Calculated properties

## La-Pd-Ag compound La₂Pd₂Ag in P4/mbm, tetragonal
r²SCAN results
formation energy: -0.71 eV per atom

## C8H5F3O2 in P21/c
r2SCAN+rVV10 results
electrons per atom (filled shells, C 2p): 2.6
band centre from the valence band top (filled shells, C 2p): -4.57 eV
electrons per atom (filled shells, H 1s): 0.6
band centre from the valence band top (filled shells, H 1s): -5.44 eV
electrons per atom (filled shells, O 2p): 4.7
band centre from the valence band top (filled shells, O 2p): -3.67 eV

## calcium aluminum phosphide (Ca₅Al₂P₆) in Pbam, orthorhombic
r²SCAN results
distance to the next valence band: 0.00 eV

## V-W-Mo compound V₂W₄Mo in P1, triclinic
r²SCAN results
shear modulus: 117 GPa
Young's modulus: 309 GPa
Poisson ratio: 0.31
density: 14.7 g/cm³
hydrostatic bulk modulus: 278 GPa
universal anisotropy index: 0.20

## SrPbGeS4 in P21/m
r2SCAN+rVV10 results
energy above hull: 20 meV/atom
cohesive energy: 4.16 eV/atom
density: 4.77 g/cm³
formation energy with spin-orbit coupling: -1.062 eV/atom

## Mo-Rh-Ir compound Mo₂Rh₃Ir₃ in Amm2, orthorhombic
r²SCAN results
unscreened plasma energy of free electrons: 4.81 eV
least unscreened plasma energy over polarisations: 4.32 eV
sunlight absorbed by an opaque piece: 34 %
daylight through a 10 nm film: 8 %
width of hyperbolic range: 0.00 eV
mean interband ε2 from 800 to 2500 nm: 53

## BaPdAl3 in Cmcm
r²SCAN results
colour CIELAB (L*): 78
colour CIELAB (a*): 0.00
colour CIELAB (b*): 11
colour CIELAB (C*): 11

## bismuth uranium selenide (BiUSe₄) in C2/m, monoclinic
r2SCAN+rVV10 results
electron mass within layers: 3.7 m_e
electron density of states mass: 4.2 m_e
effective density of conduction states at 300 K: 2.1e+20 per cm³
distance to the next conduction band of its spin: 0.08 eV
hole mass: 2.8 m_e
hole mass within layers: 2.2 m_e